First-principles data

Within DFT-HSE06, Nb-site Rh (RhNb) in KNbO3 (space group Pm, no. 6) (1 of 6 replaced) (remark: doubtful) is found to have a calculated maximum gap around the Fermi energy of 1.572 eV.

Within DFT-HSE06, the neutral Ca self-interstitial (Ca(i)) in SrCaNI (space group R3m, no. 160) (28-atom cell, chemical potentials of the pure elements) (remark: doubtful: it includes the strain energy of another functional's geometry) is found to have a formation energy E_f of 4.65 eV.